Calculated properties

DD-PBE0 on HSE06 geometries run on Si, pair made of a vacancy and a substitutional tellurium dopant, charge +1, spin 1/2, about Cs symmetry, nucleus: Si with 4 Si at 2.35 to 2.36 Å, 5.91 Å from the atom with the most spin, mean of 2 alike (remark: the isotropic part lacks core polarization) finished: isotropic ²⁹Si hyperfine coupling a = -10.9 MHz, axial ²⁹Si hyperfine coupling b (A∥ = a + 2b) = -2.03 MHz